Simulation summary

crystal; symmetry; case; method; remark; result
trigonal TiP2O6F2; P-3m1; -0.75% (0001) biaxial strain; optB88-vdW; -; computed band gap 2.5 eV
monoclinic BaSr3Cu4Sb4; C2/m; -; r2SCAN; -; formation energy -0.8 eV/atom
orthorhombic VMo2NbC4; Cmmm; -; PBEsol; -; lowest optical phonon frequency at Γ (imaginary shown as negative) 65.32 cm-1
monoclinic Mg2Cd2STe3; Cm; -1.2% (001) biaxial strain; PET-MAD-S 1.6 (machine-learned potential); -; mean atomic volume 31 A^3/atom
InSnTe3; P-31m; -; rVV10; -; "average DOS within approximately ±0.2 eV of the Fermi level 0.128 states/eV per atom; VRH shear modulus G 9.55 GPa; Hill Young's modulus EH 25.38 GPa; C11 57.13 GPa; C12 22.97 GPa; C13 12.35 GPa"
delafossite RhPdO2; -; uniaxial [11-20] strain of -3%, laterally clamped; PBEsol+DMFT; -; "largest long-lived d-shell local moment in the paramagnetic state 0.097 μB; largest instantaneous d-shell magnetic moment 1.031 μB; quasi-particle mass in units of the bare band mass 1.250"
orthorhombic Sr2PtGe; Amm2; -; OFR2; doubtful: it includes the strain energy of another functional's geometry; formation energy -0.8 eV/atom
tetragonal AgPt; P4/nmm; (2,2) superlattice; HSE06; -; average DOS within approximately ±0.4 eV of the Fermi level 0.512 states/eV per atom